Computed values

* GaAlN2 in P3m1, +1% uniaxial strain along [1-100]: HSE06@PBE calculated lowest direct bandgap 3.810 eV
* TiPtSi<sub>2</sub> (titanium platinum silicide) in #31: PBEsol volume 14.2 Å^3/atom
* intermetallic AgCu<sub>2</sub>Ni in #216: revPBE formation energy from the elements 0.17 eV atom⁻¹
* SnSiGe2 in P3m1, P3m1 order with 17% unlike pairs: PBEsol volume 24.9 Å^3/atom